Calculated properties

Within r2SCAN on HSE06 geometries, a molybdenum atom occupying a tin lattice site (Mo(Sn)) in tetragonal rutile stannic oxide (charge 0, spin 1, about C2h symmetry, nucleus: Sn with 6 O at 2.06 to 2.07 Å, 3.72 Å from the atom with the most spin, mean of 2 alike) (remark: the isotropic part lacks core polarization) is found to have a ¹¹⁹Sn isotropic hyperfine parameter of -113 MHz and an anisotropic part (A∥ − a)/2 of the ¹¹⁹Sn hyperfine interaction of -2.31 MHz.